DFT results

Ga2MgGeN4 [I-42m, #121] (same cell size and shape as MgGa2SnN4) was studied in r²SCAN, where its computed smallest direct gap equals 1.978 eV.